DFT results

| Crystal | Space group | System | Method | Remark | Result | lab value |
|---|---|---|---|---|---|---|
| wurtzite InAs | P63mc | (10-10) surface, 3.8 Å film | GGA-PBE | - | electron affinity (EA) 3.74 eV | InAs (F-43m): electron affinity = 4.88 eV |
| GeBi2S2Te2 | - | nanosheet | GGA-PBE | doubtful | ionisation energy 5.23 eV | - |
| B2 IrAl | - | (110) facet, film thickness 6.3 Å | GGA-PBEsol | - | vacuum work function 5.08 eV | - |
| CdS | - | (11-20) slab, about 8 Å thick, with tellurium in place of the outermost sulfur | GGA-PBE | - | ionisation energy 5.68 eV | - |
| Mo6IrCu | P4/mmm | - | r²SCAN | - | enthalpy of formation 0.11 eV atom⁻¹ | - |
| HfC | - | (110) slab, about 14 Å thick, with niobium in place of the outermost hafnium | GGA-PBE | - | vacuum work function 4.25 eV | - |
| ReSTe | P63mc | nanosheet, 1-layer | MS2 | - | electronic density of states near the Fermi level (within about 0.2 eV) 0.736 states/eV per atom | - |
| GeSiN2O | P21 | - | PBE+D3(BJ) | - | theoretical direct gap E_g,dir 3.809 eV | - |
| Ca2Cu6P5 | I4/mmm | substitutional Te impurity at the P site (Te_P) (site 1 of 3), doped with 20% tellurium | r²SCAN | - | a-axis lattice constant 3.946 Å; c-axis length 28.04 Å; doped-site bond distance d_avg, averaged over the 5 nearest neighbours 2.843 Å; relative variation of the volume per atom 12.14 % | - |
| γ-TiAl | P4/mmm | (101) facet, film thickness 4.6 Å | LDA | - | electronic density of states near the Fermi level (within about 0.2 eV) 1.635 states/eV per atom | - |
| TaNbAl6 | P4/mmm | substitutional Hg impurity at the Al site (Hg_Al) (next to 8 Al and 4 Ta), 1-in-24 replacement | PET-OMat-S (machine-learned potential) | - | substitution energy 1.52 eV | - |
| Fe2SSe | P4mm | sheet, 3 layers | rev-vdW-DF2 | doubtful | electronic density of states near the Fermi level (within about 0.2 eV) 0.626 states/eV per atom | - |
| Co2ZrSi2 | I4/mmm | - | GGA-PBEsol | - | a-axis lattice constant 3.709 Å; c-axis length 9.607 Å; ρ_calc 6.666 g/cc; mean nearest-neighbour distance 2.355 Å; minimum atomic pair distance r_min 2.226 Å | - |
| CoNiSi4 | P4/mmm | (101) facet, film thickness 6.2 Å | GGA-PBEsol | doubtful: the k-mesh, or the interpolation on it, may be too coarse | electronic density of states near the Fermi level (within about 0.2 eV) 0.221 states/eV per atom | - |
| NaSnN | P63mc | (11-20) facet, film thickness 8.3 Å | PET-MAD-S 1.6+D3(BJ) (machine-learned potential) | - | surface energy 1.01 J/m2 | - |
| InP | P63/mmc | (10-10) facet, film thickness 13.4 Å | LDA | - | vacuum work function 5.48 eV | InP (zincblende, F-43m): work function = 4.65 eV (5e+15 carriers per cm³, 300 K, n-type, photoemission) |
| FeCo | - | (110) slab, approximately 10 Å thick | WC | - | magnetic moment 2.22 Bohr magnetons per atom | - |
| MgCdZnTe3 | P3m1 | - | MACE-MPA-0 (machine-learned potential) | - | arithmetic mean of the Voigt and Reuss shear moduli 14.06 GPa; E_VRH 37.48 GPa; single-crystal elastic constant C11 59.40 GPa; single-crystal elastic constant C12 28.00 GPa; single-crystal elastic constant C13 22.92 GPa; single-crystal elastic constant C33 68.93 GPa | - |
| Zr3NbN4 | Cmmm | - | GGA-PBEsol | - | a-axis lattice constant 6.365 Å; lattice parameter b 9.015 Å; c-axis length 3.191 Å | - |
| α-quartz GeO2 | - | (0001) facet, film thickness 5.8 Å | rigid-ion Morse (force field) | - | surface energy 2.29 J/m2 | - |
| Rb2NaCoF6 | Fm-3m | - | rSCAN | - | magnetic moment 0.40 Bohr magnetons per atom | - |
| Th2CeO6 | Immm | (001) facet, film thickness 5.8 Å | GGA-PBEsol | - | surface energy 1.41 J/m2 | - |
| B2NP | R3m | - | revPBE | - | theoretical direct gap E_g,dir 1.484 eV | - |
| zincblende SnGe | - | (110) facet, 11.0-Å-thick slab passivated with hydrogen | r²SCAN | - | ionisation energy 4.62 eV | - |